According to hybrid DFT (HSE06), SrMgBeN2 in P-1 has a net spin moment of 0.00 Bohr magnetons per atom.
According to DFT (r2SCAN), MoP in No. 187 has a net spin moment of 0.00 Bohr magnetons per atom.
According to r2SCAN+rVV10, IrCa2As in No. 38 has a net spin moment of 0.00 Bohr magnetons per atom.
According to DFT (r2SCAN), Ba5Si4O8Cl10 in No. 164 has a net spin moment of 0.00 Bohr magnetons per atom.
At the DFT (r2SCAN) level, Li4CaCr3O12 in I-4 shows a net spin moment of 0.00 Bohr magnetons per atom.
At the r2SCAN+rVV10 level, Zr3TiO in Pm-3m shows a net spin moment of 0.00 Bohr magnetons per atom.
At the DFT (r2SCAN) level, CsSrRuIr3Si2As2 in Pmm2 shows a net spin moment of 0.00 Bohr magnetons per atom.
According to r2SCAN+rVV10, AlSi2C2N in No. 156 has a net spin moment of 0.00 Bohr magnetons per atom.
According to hybrid DFT (HSE06), TiGe2O6 in No. 136 has a net spin moment of 0.00 Bohr magnetons per atom.
At the r2SCAN+rVV10 level, CuPdTa8 in No. 166 shows a net spin moment of 0.00 Bohr magnetons per atom.
According to DFT (r2SCAN), NaPb2HoO6 in Pmc21 (remark: 4f moments left out) has a net spin moment of 0.00 Bohr magnetons per atom.
According to DFT (r2SCAN), ordered TiGe0.5Si1.5 in No. 38 has a net spin moment of 0.00 Bohr magnetons per atom.
According to DFT (r2SCAN), SiO2 in No. 2 has a net spin moment of 0.00 Bohr magnetons per atom.
At the DFT (r2SCAN) level, PtMgCl4 in No. 65 shows a net spin moment of 0.00 Bohr magnetons per atom.
According to DFT (r2SCAN), Ac2GaN3 in C2/c has a net spin moment of 0.00 Bohr magnetons per atom.
At the hybrid DFT (HSE06) level, InLiO2 in No. 141 shows a net spin moment of 0.00 Bohr magnetons per atom.